1. MnP-type palladium monosilicide(010) slab (space group Pnma), 8.6-Å-thick slab: PBE DOS near E$_{F}$ (about ±0.2 eV) 0.412 states/eV per atom
2. ScHf2Zr2AlN2 (space group P3m1): SevenNet-l3i5 (machine-learned potential) volume 16.8 Å3/atom
3. GaAl4Sb5 (space group R3m), neutral Ga-on-Al antisite (site 2 of 4), 40-atom cell, from the pure elements: PBEsol E$_{form}$ 0.03 eV
4. Ag$_{2}$Ni$_{3}$Sn$_{2}$(010) slab (space group Cm), 4.0-Å-thick slab: r2SCAN+rVV10 electron work function 4.47 eV
5. NaAgCl$_{2}$ (space group P4/mmm), Se-for-Cl substitution ($\mathrm{Se_{Cl}}$) (next to 4 Ag and 2 Na), site fraction 1/16: PBEsol theoretical maximum gap around the Fermi energy 1.196 eV, theoretical occupied-unoccupied gap 0.000 eV
6. La$_{2}$PtAlSi$_{2}$(100) slab (space group Imm2), 4.3-Å-thick slab: PBE electron work function 2.83 eV
7. InGaBi2 (space group P-4m2): PBE+D3(BJ) (remark: doubtful: it includes the strain energy of another functional's geometry) enthalpy of formation 0.02 eV atom⁻¹
8. BeMgO2 (space group P3m1), neutral Be-on-Mg antisite, 36-atom cell, from the pure elements: RPBE (remark: doubtful: it includes the strain energy of another functional's geometry) E$_{form}$ -0.81 eV
9. Rb$_{4}$SeS (space group P4/mmm): optB88-vdW energy relative to the composition-weighted average of Rb$_{2}$Se and Rb$_{2}$S in their Fm$\bar{3}$m forms 3.050 meV per atom
10. Mg$_{5}$ZnCdSe$_{7}$ (space group Imm2), neutral Mg vacancy defect ($\mathrm{Vac_{Mg}}$) (site 3 of 5), cell size N$_{atoms}$ = 28: r2SCAN+rVV10 theoretical maximum gap around the Fermi energy 1.189 eV, theoretical occupied-unoccupied gap 0.000 eV
11. WSiC$_{2}$(11$\bar{2}$0) slab (space group R3m), 9.3-Å-thick slab: r²SCAN (remark: doubtful: it includes the strain energy of another functional's geometry) specific surface energy 2.06 J m⁻²
12. beta-silicon nitride(0001) slab, 4.4-Å-thick slab: revPBE+D3 ionisation energy 5.76 eV
13. TiNbSi$_{4}$ (space group Amm2): r2SCAN+SOC DOS near E$_{F}$ (about ±0.4 eV) 0.372 states/eV per atom
14. Cu$_{2}$InAlO$_{4}$(11$\bar{2}$0) slab (space group P$\bar{3}$m1), 6.1-Å-thick slab: PBEsol E$_{vac}$ − E$_{CBM}$ 4.18 eV
15. rutile MoO2 (space group P42/mnm), neutral Mo vacancy, 24-atom cell: LAK DOS near E$_{F}$ (about ±0.4 eV) 0.230 states/eV per atom, electron spin polarization in an energy window around E$_{F}$ 96.70 %, M$_{tot}$ per cell 10 μ_B, largest atomic spin magnetic moment 1.864 μ_B
16. CaEu (space group P$\bar{6}$m2): r²SCAN total magnetic moment per atom 4.12 μB/atom